compound & symmetry & case & functional & remark & (2+/+) CTL above the VBM [eV] & rate of change with pressure of E$_T$ − E$_V$ for the (+2/+1) level [meV/GPa] & shift per unit pressure of the (+2/+1) trap depth measured from the conduction band edge, E$_C$ − E$_T$ [meV/GPa] \\
\hline
beta-gallia & C2/m & chromium incorporated on the gallium sublattice (Cr$_{Ga}$), ground-state structure at each charge state q & HSE06 hybrid DFT & its two charges lie on unlike sites or axes; not checked against measurements & 0.90 & -23 & 69 \\